## SrCuGaN(1 0 0) surface (No. 129), 15.0 Å thick layer
GGA-PBEsol results
density of states within about 0.2 eV of the Fermi level: 0.327 states/eV per atom

## Nb4V2Mo3 (P-3m1)
MS-B86bl results
density of states within about 0.2 eV of the Fermi level: 1.018 states/eV per atom